{"formula": "monoclinic samarium zirconium fluoride (SmZrF₇)", "sg": "P2₁/c", "xc": "r2SCAN meta-GGA", "mean atoms-in-molecules (AIM) basin volume for Sm [Å3]": 14.5, "mean atoms-in-molecules (AIM) basin volume for Zr [Å3]": 9.8, "mean atoms-in-molecules (AIM) basin volume for F [Å3]": 15.9}
{"formula": "monoclinic C₆H₄BClF₃NO₂", "sg": "C2/c", "xc": "r²SCAN+rVV10", "mean atoms-in-molecules (AIM) basin volume for C [Å3]": 9.0, "mean atoms-in-molecules (AIM) basin volume for H [Å3]": 3.9, "mean atoms-in-molecules (AIM) basin volume for B [Å3]": 1.9, "mean atoms-in-molecules (AIM) basin volume for O [Å3]": 18.9, "mean atoms-in-molecules (AIM) basin volume for N [Å3]": 15.2, "mean atoms-in-molecules (AIM) basin volume for Cl [Å3]": 30.8}
{"formula": "trigonal thallium mercury niobium bromide (TlHgNbBr₆)", "sg": "P-31c", "xc": "r²SCAN+rVV10", "mean atoms-in-molecules (AIM) basin volume for Tl [Å3]": 33.6, "mean atoms-in-molecules (AIM) basin volume for Hg [Å3]": 38.0, "mean atoms-in-molecules (AIM) basin volume for Nb [Å3]": 12.4, "mean atoms-in-molecules (AIM) basin volume for Br [Å3]": 37.1}
{"formula": "monoclinic scandium palladium germanide (Sc₂Pd₃Ge₂)", "sg": "C2/m", "xc": "r2SCAN meta-GGA", "mean atoms-in-molecules (AIM) basin volume for Sc [Å3]": 11.1, "mean atoms-in-molecules (AIM) basin volume for Pd [Å3]": 19.2, "mean atoms-in-molecules (AIM) basin volume for Ge [Å3]": 19.5}